Computed values

Crystal, Symmetry, Functional, Remark, Result
cubic intermetallic TiPdCuAl, #216, r2SCAN, -, interband ε2 at 0.5 eV 4.7; interband ε2 at 0.75 eV 38; interband ε2 at 1 eV 47; interband ε2 at 1.25 eV 34; interband ε2 at 1.5 eV 21; interband ε2 at 2 eV 15
orthorhombic hafnium niobium silicide HfNbSi2, #26, r2SCAN, -, N_5d(EF) of Hf in states/(eV·Hf atom) 0.50; N_4d(EF) of Nb in states/(eV·Nb atom) 0.79; N_3p(EF) of Si in states/(eV·Si atom) 0.12
monoclinic Cs2NbSe2S, #12, r²SCAN+rVV10, -, average QTAIM atomic volume of Cs 40.2 Å³; average QTAIM atomic volume of Nb 16.4 Å³; average QTAIM atomic volume of Se 46.3 Å³; average QTAIM atomic volume of S 34.0 Å³
hexagonal intermetallic CePd2Ga3, #191, r2SCAN, -, average QTAIM atomic volume of Ce 20.9 Å³; average QTAIM atomic volume of Pd 18.7 Å³; average QTAIM atomic volume of Ga 16.5 Å³
NbMo2B4, Immm, r2SCAN, -, "Drude plasma frequency 5.86 eV; vF,rms 6.17 ×10⁵ m/s; bulk resistivity × electron mean free path 9.50 ×10⁻¹⁶ Ω m²; smallest intraband plasma frequency 5.40 eV; largest principal plasma frequency 6.10 eV; ρ0λ along the best axis 8.79 ×10⁻¹⁶ Ω m²"
rhombohedral intermetallic BaCu2Zn, #160, r2SCAN, -, lightness (L*) 82; redness (a*) 2; b* value 9; C* value in CIELAB color space 10
monoclinic CaMn3(P2O7)2, #14, r²SCAN+U, -, V/N 11.9 A^3/atom
rhombohedral actinium niobium chloride AcNb6Cl18, #148, r²SCAN+rVV10, -, convex hull distance ΔE_hull 29 meV atom⁻¹; cohesive energy 4.54 eV/atom; density 3.61 g/cm^3; ΔHf (incl. SOC) -1.814 eV/atom
C14 Laves phase DyRe2, -, r2SCAN, "metallic, and in good metals electrons carry most of the heat", Wiedemann–Franz electronic thermal conductivity at 300 K 14 W/mK; bulk/shear modulus ratio 4.15; longitudinal sound velocity vL 4.22 km/s; transverse sound velocity 1.80 km/s; average sound velocity 2.04 km/s; ΘD 230 K; minimum lattice thermal conductivity 0.62 W/mK
tetragonal strontium magnesium copper antimonide Sr2MgCu3Sb4, #115, r2SCAN, -, interband ε2 at 0.5 eV 1.7; interband ε2 at 0.75 eV 3.1; interband ε2 at 1 eV 4.4; interband ε2 at 1.25 eV 5.0; interband ε2 at 1.5 eV 4.7; interband ε2 at 2 eV 8.5
orthorhombic NaH2PO4·H2O, #33, r2SCAN, -, electron effective mass 0.54 m0
BaMgVF7, P21/c, r²SCAN+U, -, NN V–F separation 1.88 Å; NN Mg–F separation 1.90 Å; NN Ba–F separation 2.59 Å
orthorhombic holmium iron carbide HoFeC2, #38, r2SCAN, "With all its spins parallel, the crystal lies 12 meV per spin above this order in r2SCAN, which is far less than in the model. So its spins don't follow the model, and none of these values can be relied on", mean Fe spin magnetic moment including the spin polarization it induces 1.68 μB
rhombohedral KSr2AtO6, #148, r²SCAN shifted to the HSE06 gap, -, zero-frequency electronic refractive index 1.83; electronic part of the relative permittivity (εel) 3.36; refractive index n (λ = 589 nm) 1.88; birefringence in the long-wavelength limit 0.014; double refraction for 589 nm light 0.017; Abbe no. 24
rhombohedral Ba2Sr(AsO4)2, #166, HSE06, -, calculated minimum direct band gap 6.45 eV; calculated Eg^SOC 6.25 eV
monoclinic intermetallic Ti8InBi2, #12, r2SCAN, -, stiffness coefficient c11 157 GPa; stiffness coefficient c12 67.1 GPa; stiffness coefficient c13 42.2 GPa; stiffness coefficient c22 171 GPa; stiffness coefficient c23 73.3 GPa; stiffness coefficient c33 204 GPa